Simulation summary

- Ni2Si [Pnma], interstitial H, most stable site, H next to 5 Ni and 1 Si: DFT (r2SCAN) shortest H-Ni distance 1.63 Å, shortest H-Si distance 1.89 Å, distance of H from the nearest ideal Ni site 1.57 Å
- H at the asymmetric 52.2° grain boundary (3 -4 0)/(2 -11 10) (Σ75) in CsCl-type NiAl, lowest arrangement found, 3.25 solute atoms per nm²: DFT (r2SCAN) shortest H-Ni distance 1.56 Å, mean Voronoi volume of the H solute atoms 7.8 Å³